According to DFT (PBE), MnCr₂O₆ (space group P4₂/mnm, no. 136) has a volume of 9.5 Å³/atom.